DFT results

wurtzite MgTe, neutral interstitial oxygen, supercell of 36 atoms
functional: PBE
greatest distance moved by any host atom: 0.861 Å

beta-ZrSi, neutral interstitial hydrogen, supercell of 24 atoms
functional: PBEsol
greatest distance moved by any host atom: 0.056 Å

pyrite-type PtSb<sub>2</sub>, neutral interstitial nitrogen, supercell of 24 atoms
functional: r2SCAN
greatest distance moved by any host atom: 0.599 Å

NbMoS<sub>4</sub> (space group P-6m2, No. 187), neutral interstitial oxygen, 24-atom supercell at +3% (0001) epitaxial strain
functional: rVV10
greatest distance moved by any host atom: 0.318 Å